First-principles data

formula & space group & method & remark & transverse acoustic velocity v$_T$ in polycrystalline form [km/s] & Debye temperature from elastic wave velocities [K] \\
\hline
tungsten mononitride (WN) & Pnma & r²SCAN & - & 3.672 & 559.4 \\
Na2CaCl4 & Cmmm & BEEF-vdW & - & 2.320 & 255.7 \\
AuBr$_3$ClK$_2$ & Amm2 & GGA-PBEsol & - & 1.295 & 135.2 \\
BrCd$_3$Cl$_2$Sb & Pm & MACE-MPA-0 (machine-learned potential) & - & 1.081 & 109.1 \\
Ag$_2$S$_3$Si & Cmc2$_1$ & GGA-PBEsol & - & 1.957 & 240.0 \\
BaNi$_2$Si$_2$Sr & Imma & MACE-MPA-0 (machine-learned potential) & doubtful: it relaxed to a cell whose proportions differ from the given one's by over 8% & 1.660 & 186.5 \\
CdPb$_3$SeTe$_3$ & Amm2 & GGA-PBEsol & - & 1.478 & 155.0 \\
Cd$_3$HgSe$_3$Te$_3$Zn$_2$ & Cm & PET-OMat-S (machine-learned potential) & - & 1.695 & 180.2 \\
GaIn$_3$P$_2$Sb$_2$ & Cm & GGA-PBEsol & - & 2.260 & 246.2 \\
Bi$_2$GaInMg$_4$N$_8$ & Pm & GGA-PBEsol & - & 3.060 & 421.6 \\
BaMo$_2$O$_6$Pb & Fm$\bar{3}$m & LDA & - & 3.151 & 454.5 \\
Pt3Se2S6 & P1 & GGA-PBEsol & - & 2.209 & 280.5 \\
MoWCo6 & Cmmm & PET-OMat-S (machine-learned potential) & - & 3.244 & 474.1 \\
GePbS$_3$SeSn$_2$ & Pm & GGA-PBEsol & - & 1.801 & 207.3 \\
Mg2ZnCdSe4 & Cm & PET-OMat-S (machine-learned potential) & - & 2.082 & 232.2 \\
ZrVCr4 & F-43m & MACE-MPA-0 (machine-learned potential) & - & 2.335 & 326.4 \\